DFT results

compound, symmetry, functional, second-order elastic constant C33 [GPa], second-order elastic constant C44 [GPa], ν_VRH, longitudinal acoustic velocity (polycrystalline average) [km s⁻¹], v_t (polycrystal) [km s⁻¹], Debye temperature Θ_D from the average sound velocity [K]
AgAl₃Cu₄, "P3m1, No. 156", DFT (PBEsol), 185.0, 28.48, 0.372, 4.969, 2.243, 315.1
CHf₅, "R3̄m, No. 166", rVV10, 228.7, 39.01, 0.291, 3.949, 2.146, 263.6